Computed values

Task: estimate the r2SCAN result for Ag9Al2Sr3 in Immm, No. 71.
Answer: density of states at the Fermi level 0.40 per eV per atom

Q: What does r2SCAN+rVV10 give for ordered BeBr1.5Cl0.5 in Cm, No. 8?
A: The Cl NQCC (absolute value) is 20.5 MHz and the Cl NQR frequency ν_NQR (highest line) is 10.3 MHz.

Task: estimate the r2SCAN result for Hf4In5Ga2 in P2/m.
Answer: principal EFG component Vzz at the Ga site 2.75 ×10²¹ V/m², EFG asymmetry parameter η at the Ga site 0.62, Ga NQCC (absolute value) 11.4 MHz and Ga NQR frequency ν_NQR (highest line) 6.05 MHz

Q: What does r2SCAN give for Ti4NbIn3 in I4/mmm (remark: metallic, and in good metals electrons carry most of the heat)?
A: The B/G is 2.38, the longitudinal speed of sound is 5.08 km/s, the speed of sound (transverse waves) is 2.63 km/s, the average elastic wave velocity vm is 2.95 km/s, the Debye temperature TD is 332 K and the minimum lattice thermal conductivity is 0.83 W/m-K.

Task: estimate the r2SCAN result for CaPdPt2Si2 in P-3m1.
Answer: R at λ = 450 nm 51 %, R at λ = 550 nm 62 %, R at λ = 633 nm 65 % and R at λ = 650 nm 64 %

Task: estimate the r2SCAN result for Ag5In in Amm2, No. 38.
Answer: absorption cross section per particle volume (C_abs/V) for a small sphere immersed in water, 400 to 700 nm 17 μm²/μm³ and absorption cross section per particle volume (C_abs/V) for a small sphere immersed in water, 700 to 1350 nm 1.8 μm²/μm³

Q: What does r2SCAN+rVV10 give for AgTe4Y5 in I4/m, No. 87?
A: The wavelength of the dip in reflectivity is 480 nm and the reflectance at the dip minimum is 23 %.

Task: estimate the r2SCAN result for N5Ti4 in I4/m, No. 87.
Answer: 3d orbital population per Ti atom (occupied states) 2.2, occupied Ti 3d band centre relative to EF -4.21 eV, 2p orbital population per N atom (occupied states) 4.1 and occupied N 2p band centre relative to EF -4.22 eV